## B20 MnSi(001) surface, 6.8 Å slab
DFT (LDA) results
density of states within about 0.2 eV of the Fermi level: 0.651 states/eV per atom
spin polarisation near the Fermi level: -14.29 %
largest spin moment on one atom: 3.160 μB